First-principles data

rVV10 run on YTeBr in Pmmn, no. 59, +1% biaxial strain in the (001) plane finished: volume = 35.6 Å³/atom
AM05+U run on ZnCd₂MgSe₄ in R3m, no. 160 finished: mean electron effective mass = 0.10 m_e
DFT (r2SCAN) run on hexagonal InGaO3 in P63/mmc (remark: without LO-TO splitting) finished: highest zone-center phonon frequency = 674 cm-1
DFT-LDA run on GaCd₂KSe₄ in I-4, no. 82 (remark: doubtful: it includes the strain energy of another functional's geometry) finished: formation energy = -0.59 eV/atom
hybrid DFT (HSE06) run on TiNb2C2 in Immm finished: calculated band gap = 0.00 eV
DFT (r2SCAN) run on Al₂Pt₂Ir in P-3m1, no. 164, at 10 GPa finished: volume = 14.5 Å³/atom
PET-MAD-S 1.6 (machine-learned potential) run on Nb6VAl in Cmmm finished: formation energy = -0.09 eV/atom
DFT (r2SCAN) run on TiPdCoGa in F-43m finished: net magnetic moment = 0.47 μB/atom